DFT results

[PBEsol+D3(BJ)] tetragonal Sr4MgO5 (I4/mmm): directional harmonic mean hole mass ⟨1/m_h*⟩⁻¹ = 0.913 m0
[SevenNet-0 (machine-learned potential)] CaPtAgGe2 (I-4m2): enthalpy of formation = -0.53 eV atom⁻¹